bare TiN(100) against amorphous SiO2 terminated by 4.1 OH per nm², initial uptake of tricarbonyl(trimethylenemethane)ruthenium after the inhibitor 1,2,4-triazole (100 Pa; a full layer wherever it stays), p_precursor = 10 Pa by transition-state theory on optB88-vdW//r²SCAN+rVV10 (no better than guessing on published processes) (remark: r2SCAN+rVV10 missed its lab check on sticking probabilities; first steps on ideal surfaces, not a film's selectivity; one patch of a glass that a learned potential made; the reference surface relaxed to a lower form; the slab has a lower form; this approach missed its lab check on selectivity; uptake on TiN(100) may be too low) => log10 of the uptake rate on TiN(100) over that on SiO2 (150 °C) -6.9